Calculated properties

Within PBEsol with the coupling to phonons, CuGeP2 (P-4m2, no. 115) is found to have a Sommerfeld constant γ of 4.11 mJ/(mol K²).

Within PBEsol with the coupling to phonons, β-Ti3Au is found to have a Sommerfeld constant γ of 11.80 mJ/(mol K²).